Computed values

the gas-phase dissociation GaMe2(NEt2)⁺ → GaMe(NEt2) + CH3⁺ / ωB97M-V//ωB97X-D3(BJ) (remark: not checked against measurements) / dissociation energy D_0 5.77 eV
gas-phase dissociation MnCp2⁻ → MnCp + Cp⁻ / ωB97M-V//ωB97X-D3(BJ) (remark: not checked against measurements; the double hybrid and the other functionals disagree) / dissociation energy D_0 1.59 eV
anion dissociation (C₂F₅I⁻ → CF₃CFI⁻ + F, gas phase), parent molecule: pentafluoroiodoethane / ωB97M-V//ωB97X-D3(BJ) (remark: not checked against measurements) / dissociation energy D_0 4.01 eV
gas-phase dissociation GeMe3(SiH3)⁺ → GeMe2(SiH3)⁺ + CH3 / ωB97M-V//ωB97X-D3(BJ) (remark: not checked against measurements) / dissociation energy D_0 1.22 eV
the gas-phase dissociation BMe3(PH3)⁻ (in loosely held pieces) → BMe2(PH3)⁻ + CH3 / ωB97M-V//ωB97X-D3(BJ) (remark: not checked against measurements; the ion is at best metastable; a dipole-bound anion wouldn't show in this basis) / dissociation energy D_0 3.10 eV
the gas-phase dissociation CoCl2⁺ → CoCl⁺ + Cl / ωB97M-V//ωB97X-D3(BJ) (remark: not checked against measurements) / dissociation energy D_0 2.08 eV
the gas-phase dissociation BuPO3H2⁻ → CH3CH2CH2CH2PO2OH⁻ + H, parent molecule: butylphosphonic acid / ωB97M-V//ωB97X-D3(BJ) (remark: not checked against measurements; more diffuse functions might bind the anion more; the ion is at best metastable) / dissociation energy D_0 0.44 eV
reaction CF₂BrCF₂Br⁺(g) → CF₂BrCF₂⁺(g) + Br(g), parent molecule: 1,2-dibromotetrafluoroethane / ωB97M-V//ωB97X-D3(BJ) (remark: not checked against measurements) / dissociation energy D_0 0.98 eV
gas-phase release of a singly charged oxygen cation from SOBr₂⁺ to form SBr₂ / ωB97M-V//ωB97X-D3(BJ) (remark: not checked against measurements) / dissociation energy D_0 7.68 eV
gas-phase dissociation AcOMe⁻ (in loosely held pieces) → CH3CO⁻ + OCH3, parent molecule: methyl acetate / ωB97M-V//ωB97X-D3(BJ) (remark: not checked against measurements; the ion is at best metastable) / dissociation energy D_0 3.45 eV
reaction PCl₃⁺(g) → PCl₂⁺(g) + Cl(g) / ωB97M-V//ωB97X-D3(BJ) (remark: not checked against measurements) / dissociation energy D_0 2.03 eV
unimolecular decomposition FeI₂(CO)₃⁻ → I⁻ + FeI(CO)₃ in vacuum / ωB97M-V//ωB97X-D3(BJ) (remark: not checked against measurements; a ground state's spin is unsure) / dissociation energy D_0 1.85 eV